Simulation summary

Pb6CdTe7 (I4/mmm) was studied in r²SCAN, where its formation energy equals -0.48 eV/atom. HgMgZn2SeTe3 (Pm) was studied in r²SCAN, where its formation energy equals -0.61 eV/atom. Within PBEsol, Ga4N2PSb (Cm) is found to have a formation energy of -0.03 eV/atom. Within r²SCAN, Ba2MgS3 (P-3m1) is found to have a formation energy of -2.05 eV/atom. CsKPdGe2 (P-6m2) was studied in MACE-MPA-0 (machine-learned potential), where its formation energy equals 0.00 eV/atom. HfRh2Zn (Fm-3m) was studied in PET-OMat-S (machine-learned potential), where its formation energy equals -0.84 eV/atom. LaIr5Al2 (I4/mmm) was studied in PET-OMat-S (machine-learned potential), where its formation energy equals -0.53 eV/atom. Within BEEF-vdW, Zn2SnSiAs3P (P1) is found to have a formation energy of -0.19 eV/atom. Within r²SCAN, vacancy-ordered double perovskite Cs2TeI6 is found to have a formation energy of -1.11 eV/atom. GaAl4P5 (I-4m2) was studied in PBEsol, where its formation energy equals -0.54 eV/atom. Within HSE06, CdZnPb2Bi4 (I-4) is found to have a formation energy of 0.10 eV/atom. Within r²SCAN+SOC, Fr4BiAsN4 (Fmm2) (remark: doubtful: it includes the strain energy of another functional's geometry) is found to have a formation energy of -0.06 eV/atom. NiCo2Pt (P4/mmm) was studied in LDA, where its formation energy equals -0.03 eV/atom. Within PBEsol, MgZn3Se4 (P3m1) is found to have a formation energy of -0.79 eV/atom. Within LDA, La2RuLi3 (R-3m) is found to have a formation energy of 0.02 eV/atom. YTaAl (P4/nmm) was studied in r²SCAN+SOC, where its formation energy equals -0.25 eV/atom.